r2SCAN predicts that GaSb (gallium(III) antimonide) (F4̄3m) ([110] compression with full transverse and shear relaxation) (remark: on a k-mesh that may miss the band edges) has a theoretical bandgap under a compressive strain of 10% of 0.00 eV, a theoretical bandgap under a compressive strain of 12% of 0.00 eV, a theoretical bandgap under a compressive strain of 14% of 0.00 eV, a theoretical bandgap under a compressive strain of 14.6% of 0.00 eV and a theoretical bandgap under a compressive strain of 16% of 0.00 eV. HSE06 on r2SCAN geometries predicts that CuI (F-43m) (in shear on (111) along [11-2], other stresses relaxed) (remark: on a coarse k-mesh that may miss the band edges) has an E_g at the highest stress reached with r2SCAN of 2.36 eV.